Computed values

Formula, Symmetry, Functional, Result, observed
ordered MgTe0.2Se0.8, I-4m2, HSE06, "calculated smallest direct band-gap energy Eg,dir 2.98 eV", -
indium pyrosilicate, C2/m, PBE0, "calculated smallest direct band-gap energy Eg,dir 5.56 eV; bandgap calculated with spin–orbit coupling (SOC) 5.49 eV; ρ_calc 5.02 g cm⁻³; energy relative to competing phases -13 meV per atom", density 5112 kg/m³